crystal; space group; functional; reflectivity at 450 nm [%]; reflectivity at 550 nm [%]; reflectivity at 633 nm [%]; reflectivity at 650 nm [%]
HfFe₂Si₂; I4/mmm, no. 139; r2SCAN; 47; 57; 56; 55
CeTcIrSi₂; I4̄m2, no. 119; r2SCAN; 45; 50; 46; 46
Ti4MnIr3; I4/mmm; r2SCAN; 58; 60; 56; 55
Zr4AgZn5; P4/mmm; r2SCAN; 52; 57; 55; 55
MnSiB; P21/m; r2SCAN; 46; 49; 47; 47
ZrSeI; Pmmn; r2SCAN+rVV10; 28; 30; 23; 21
MgNi₂Si₂; I4/mmm, no. 139; r2SCAN; 41; 62; 67; 68
Ag4Zn15Al; P4/mmm; r2SCAN; 78; 85; 87; 88
Cu₃Au₂Zn₃; Pmmm, no. 47; r2SCAN; 56; 58; 84; 87
Mg₃Pt₂Ga; Ibam, no. 72; r2SCAN; 66; 70; 71; 72
Zr₂NbRu₅B₂; P4/mbm, no. 127; r2SCAN; 56; 56; 56; 56
YbCuPb; P6₃/mmc, no. 194; r2SCAN; 48; 53; 56; 56